Compound	Symmetry	Case	Method	Remark	Electron band mass [m_e]
defect chalcopyrite CdAl2Se4	I-4	+0.8% biaxial strain in the (001) plane	DFT-LDA	-	0.18
cubic Rb2SeBr6	Fm-3m, no. 225	with the lattice vectors of Rb2SeCl6	HSEsol	-	0.26
trigonal Ge2Bi2Te5	-	(0001)-plane biaxial strain: -2.4%, cell clamped out of plane	DFT (PBEsol)	-	0.14
orthorhombic Ga2Al4P3Sb3	Pmm2, no. 25	-	AM05	-	0.14
rhombohedral CaSrSTe	R3m, no. 160	-	r2SCAN+rVV10	-	0.39
wolframite-type MgWO4	-	(001) in-plane biaxial strain of +0.5%	mTASK	-	2.57
orthorhombic IrPO2F6	Cmmm, no. 65	-	r2SCAN+D3(BJ)	-	2.56
SnGeSi6	I-4	-1.2% biaxial strain in the (100) plane	r2SCAN meta-GGA	-	0.27
orthorhombic Cu2CdSiTe4	Ama2, no. 40	+6.75% shear deformation between [100] and [010]	r2SCAN meta-GGA	doubtful	0.27
WMoS3Se	-	2D sheet, ε_yy = +2%, other strain components zero, y in-plane and ⊥ shortest lattice vector	HSE06 hybrid DFT	-	0.33
monoclinic In3Al5PAs7	Pm, no. 6	-	DFT (PBEsol)	-	0.08
HfSn3O8	P2	at 6 GPa	mBJ	-	0.38
trigonal Pb2Cd4SSe5	P3m1, no. 156	-	r2SCAN meta-GGA	-	0.22
PbZnTe2	R3m	+2% biaxial strain in the (0001) plane	r2SCAN+D3(BJ)	-	0.18
rhombohedral Ni2FeTaO6	R3, no. 146	-	HSE06 hybrid DFT	doubtful	2.69
trigonal Pb4Sn2SeTe5	P3m1, no. 156	-	DFT (PBEsol)	doubtful: the gap is so narrow that the bands may be inverted	0.11